Computed values

Mn₂Ir intermetallic [#63] / DFT (r2SCAN) / ρ0λ: 16.0 10⁻¹⁶ Ω m² / ρλ along the best axis: 8.9 10⁻¹⁶ Ω m² / resistivity × electron MFP, worst axis: 65.1 10⁻¹⁶ Ω m² / degree of current spin polarization (negative when minority-spin dominated): 0.00 %
ScPtIn intermetallic [#189] / r2SCAN+rVV10 / ρ0λ: 15.3 10⁻¹⁶ Ω m² / ρλ along the best axis: 9.5 10⁻¹⁶ Ω m² / resistivity × electron MFP, worst axis: 21.8 10⁻¹⁶ Ω m² / degree of current spin polarization (negative when minority-spin dominated): 0.00 %
NiSi [Pmmn] / DFT (r2SCAN) / ρ0λ: 13.6 10⁻¹⁶ Ω m² / ρλ along the best axis: 11.1 10⁻¹⁶ Ω m² / resistivity × electron MFP, worst axis: 16.1 10⁻¹⁶ Ω m² / degree of current spin polarization (negative when minority-spin dominated): 0.00 %
LiAg2Al [Fm-3m] / r2SCAN+rVV10 / ρ0λ: 8.7 10⁻¹⁶ Ω m² / ρλ along the best axis: 8.7 10⁻¹⁶ Ω m² / resistivity × electron MFP, worst axis: 8.7 10⁻¹⁶ Ω m² / degree of current spin polarization (negative when minority-spin dominated): 0.00 %
zirconium tantalum carbide ZrTa₃C₄ [#139] / DFT (r2SCAN) / ρ0λ: 8.9 10⁻¹⁶ Ω m² / ρλ along the best axis: 8.2 10⁻¹⁶ Ω m² / resistivity × electron MFP, worst axis: 10.7 10⁻¹⁶ Ω m² / degree of current spin polarization (negative when minority-spin dominated): 0.00 %
aluminum zirconium nitride AlZr₃N₂ [#194] / DFT (r2SCAN) / ρ0λ: 24.1 10⁻¹⁶ Ω m² / ρλ along the best axis: 21.7 10⁻¹⁶ Ω m² / resistivity × electron MFP, worst axis: 31.1 10⁻¹⁶ Ω m² / degree of current spin polarization (negative when minority-spin dominated): 0.00 %